monoclinic magnesium zinc sulfide (Mg3Zn5S8) in #6, neutral Mg vacancy (site 3 of 3), 32 atoms per supercell by r2SCAN meta-GGA (remark: doubtful: two programs disagree under PBEsol) -> total magnetic moment per cell 1.999 Bohr magnetons
orthorhombic lead cadmium selenide (PbCd4Se5) in #44, (100) surface, film 6.6 angstroms in thickness by PET-MAD-S 1.6 (machine-learned potential) -> surface energy σ 0.32 J/m^2
hexagonal hafnium zirconium nitride (HfZrN2) in #187, C-on-N substitution, doped with 12.5% carbon by r2SCAN meta-GGA -> N(E) within ~0.4 eV of EF 0.228 states/eV per atom
rhombohedral AlIn4P3Sb2 in #160, (11-20) surface, film 6.4 angstroms in thickness by DFT-LDA -> CBM depth below vacuum 4.83 eV